At the PBEsol+DMFT level, tetragonal La<sub>3</sub>O<sub>7</sub>Pd<sub>2</sub> (I4/mmm, No. 139) shows a largest long-lived d-shell local moment in the paramagnetic state of 0.237 Bohr magnetons, a maximum short-time (τ = 0) d-shell moment of 1.150 Bohr magnetons and a m*/m<sub>band</sub> of 1.434.
According to PBEsol+DMFT, rhombohedral lanthanum iron oxide (-1% [11-20] uniaxial strain) has a largest long-lived d-shell local moment in the paramagnetic state of 4.635 Bohr magnetons and a maximum short-time (τ = 0) d-shell moment of 4.667 Bohr magnetons.
According to PBEsol+DMFT, monoclinic IrNi<sub>5</sub> (C2/m, No. 12) (+0.8% [001] uniaxial strain) has a largest long-lived d-shell local moment in the paramagnetic state of 0.265 Bohr magnetons, a maximum short-time (τ = 0) d-shell moment of 1.057 Bohr magnetons and a m*/m<sub>band</sub> of 1.683.
According to PBEsol+DMFT, orthorhombic Au<sub>4</sub>Cu<sub>3</sub>Ni (Pmmm, No. 47) has a largest long-lived d-shell local moment in the paramagnetic state of 0.320 Bohr magnetons, a maximum short-time (τ = 0) d-shell moment of 0.990 Bohr magnetons and a m*/m<sub>band</sub> of 1.544.
At the PBEsol+DMFT level, cubic Ba<sub>4</sub>Co (Pm-3m, No. 221) shows a largest long-lived d-shell local moment in the paramagnetic state of 0.658 Bohr magnetons, a maximum short-time (τ = 0) d-shell moment of 1.261 Bohr magnetons and a m*/m<sub>band</sub> of 1.518.
At the PBEsol+DMFT level, tetragonal CrCu<sub>2</sub>Se<sub>4</sub> (P-42m, No. 111) shows a largest long-lived d-shell local moment in the paramagnetic state of 0.165 Bohr magnetons, a maximum short-time (τ = 0) d-shell moment of 1.935 Bohr magnetons and a m*/m<sub>band</sub> of 1.109.
At the PBEsol+DMFT level, AgCo4 (I4/m) (-1.5% biaxial strain in the (001) plane) shows a largest long-lived d-shell local moment in the paramagnetic state of 0.984 Bohr magnetons, a maximum short-time (τ = 0) d-shell moment of 1.660 Bohr magnetons and a m*/m<sub>band</sub> of 2.781.
According to PBEsol+DMFT, TiCrNb2C4 (C2/m) has a largest long-lived d-shell local moment in the paramagnetic state of 1.116 Bohr magnetons, a maximum short-time (τ = 0) d-shell moment of 2.152 Bohr magnetons and a m*/m<sub>band</sub> of 1.950.